MACE-MPA-0 (machine-learned potential) predicts that a neutral As-on-P antisite in Sc2PAs (P4/mmm) (32-atom cell, from the pure elements) has an E_form of 0.2 eV.
LDA gives a (100)-cut slab of Mg2N3Ta (~10 Å slab cut parallel to {11-20} of the hexagonal parent structure, with Cd occupying the outermost Mg sites) an ionization potential of 5.5 eV.
HSE06 gives MgZrPd2 (Cmcm) a mean atomic volume of 18 A^3/atom.
TM predicts that Ta substituting for Nb in TiNbRu2 (P4/mmm) (1 in 8) (remark: doubtful: the cells may differ in a second way, such as a distortion that only some of them made, so their differences needn't come from the stated change) has a density of states N(E) averaged over approximately E_F ± 0.4 eV of 0.742 states/eV per atom.
HSE06 predicts that a neutral Ni vacancy in BHf3Ni2Rh3 (P-62m, hexagonal) (27-atom cell, chemical potentials of the pure elements) (remark: doubtful: it includes the strain energy of another functional's geometry) has an E_form of 1.7 eV.
PET-MAD-S 1.6 (machine-learned potential) predicts that the (001) surface plane of Ca2IrSr (Cmcm, orthorhombic) (t_film = 4.6 Å) has a specific surface energy of 0.6 J/m2.
r2SCAN gives Mo3Ti (Fm-3m, cubic) a mean atomic volume of 16 A^3/atom.
HISS gives the (001) surface plane of Cl6K2Pu (C2/m, monoclinic) (t_film = 12.0 Å) a calculated band gap E_g of 4.1 eV.
MACE-MPA-0 (machine-learned potential) gives the (10-10) surface plane of IrMg3Pt2Y3 (P-62m, hexagonal) (t_film = 12.6 Å) a specific surface energy of 1.1 J/m2.
MACE-MPA-0 (machine-learned potential) gives AlBaGeZn2 (I4mm, tetragonal) a lowest ω_opt(Γ) (< 0 if imaginary) of 54.16 cm^-1.
r2SCAN+D3(BJ) gives a two-dimensional structure of Pt2SSe5Ta (Cm, monoclinic) (number of layers: 1) (remark: doubtful) a workfunction of 4.5 eV.
TM predicts that Ta2InSe2S2 (Imm2) (remark: doubtful: it includes the strain energy of another functional's geometry) has a ΔE_f of -0.9 eV per atom.
PBEsol predicts that the (11-20) surface plane of CoFe3Ni (R3m, rhombohedral) (t_film = 6.1 Å) (remark: not the ground state) has a workfunction of 4.3 eV.
HSE12 gives a (10-10)-cut slab of MoSiV (approximately 12 Å thick, indexed in the ordered unit cell, with Hf on the outermost V sites) a density of states N(E) averaged over approximately E_F ± 0.2 eV of 0.249 states/eV per atom.
r2SCAN predicts that a neutral La vacancy in LaO6SrTi2 (I-42m, tetragonal) (supercell of 40 atoms) has an average outward movement of the atoms coordinating the defect site of 0.122 angstrom and a maximum host-atom displacement of 0.237 angstrom.
HSE06 gives an Ir-on-Pt substitution (next to 8 Pt and 4 V) in Pt3V2 (I4/mmm, tetragonal) (1 of 15 replaced) a substitution energy E_sub of 0.2 eV.